Simulation summary

At the revPBE+U level, orthorhombic TiCrO4 (Cmmm) shows a calculated band-gap energy of 0.0 eV.
At the DFT-PBEsol level, IrAl3 (Pm-3m) shows a calculated band-gap energy of 0.0 eV.